Computed values

Crystal	Symmetry	Functional	Result
triclinic Co3Ni11Na3O28	P1	r²SCAN+rVV10	computed gap's slope with the logarithm of the volume -1.95 eV; gap's slope with pressure 33.0 meV per GPa; computed least direct gap's slope with the logarithm of the volume -2.09 eV
GdOs2Si2B	P4/mmm	DFT (PBE)	net moment 0.00 μB/atom
orthorhombic BiAg2YSe4	Cmm2	r²SCAN+rVV10	net moment 0.00 μB/atom
hexagonal NbKO2	P63/mmc	HSEsol	computed band gap 1.84 eV